- TiPb2TaO6 (#25): PET-OMat-S (machine-learned potential) shear modulus (Hill average) 73.02 GPa, Young's modulus (Hill average) 188.5 GPa, Poisson's ratio (Hill average) 0.291, longitudinal speed of sound in a polycrystal 5.162 km/s, transverse speed of sound in a polycrystal 2.804 km/s, elastic Debye temperature 393.9 K
- BaSrTiNbO6 (#216): r²SCAN volume 12.9 Å³/atom
- SbI3, two-dimensional crystal: LDA ionization energy 6.16 eV
- TiO (#221): r²SCAN (remark: doubtful: it includes the strain energy of another functional's geometry) energy relative to the C2/m structure 83.80 meV/atom
- ordered K0.75Li0.25Ge (#62): HSE06 calculated smallest direct gap 1.785 eV
- K2CoI4 (P21/m), +1.6% biaxial strain in the (001) plane: SevenNet-l3i5 (machine-learned potential) energy relative to the unstrained cell 0.726 meV/atom, mean in-plane stress, positive in tension 0.167 GPa
- HfV5CN5 (#156), biaxially strained by -1.2% in the (0001) plane: GFN1-xTB (tight binding) (remark: doubtful: it relaxed to a cell whose proportions differ from the given one's by over 8%) volume 8.7 Å³/atom
- Tl6Ti2VF18 (P-3m1): PBE+U formation energy -2.91 eV/atom